| Formula | Symmetry | Case | Method | Lowest zone-centre optic mode frequency (negative when imaginary) [cm⁻¹] |
|---|---|---|---|---|
| HfIn₃N₄ | Pm3̄m, #221 | biaxially strained by +0.8% in the (110) plane | DFT-HSE06 | 95.78 |
| NbP₂ | C2/m, #12 | uniaxial strain ε = +1.2% along [010] | PET-OMat-S (machine-learned potential) | 154.6 |
| L10 TaIr | - | +1.5% uniaxial deformation along [100], cell otherwise fixed | PET-OMAD-S (machine-learned potential) | 123.4 |
| Sr₂CdI₆ | P3̄1m, #162 | under 4.5 GPa | MACE-MPA-0+D3(BJ) (machine-learned potential) | -29.24 |